When the band of the symmetric N-H stretch of NH2 bonded to Hf (one mode per cell) at the reacting site after the step O-HfCl3* + NH3 → O-HfCl2(NH2)* + HCl (earlier: HfCl4 binds at O-H and loses Cl as HCl) on (101) surface of α-cristobalite SiO2 with 4.9 Q³ silanols/nm² (1.6 nm² surface cell) is calculated with PBEsol (remark: not checked against measurements; the product may have lower forms; rough, from few k-points), the infrared intensity (per cell, summed over both in-plane directions) is 42 km/mol.